Simulation summary

- gaseous AuI, name: gold monoiodide: ωB97M-V//ωB97X-D3(BJ) Au 6s share of the extra electron's orbital in the relaxed anion 61 %, I 5p share of the extra electron's orbital in the relaxed anion 25 %, share of the extra electron's orbital in the relaxed anion that lies outside the free atoms' occupied shells 9 %, root-mean-square radius of the extra electron's orbital in the relaxed anion 2.4 Å
- gaseous AuH, name: gold monohydride: ωB97M-V//ωB97X-D3(BJ) Au 6s share of the extra electron's orbital in the relaxed anion 35 %, H 1s share of the extra electron's orbital in the relaxed anion 29 %, Au 5d share of the extra electron's orbital in the relaxed anion 6 %, share of the extra electron's orbital in the relaxed anion that lies outside the free atoms' occupied shells 30 %, root-mean-square radius of the extra electron's orbital in the relaxed anion 2.5 Å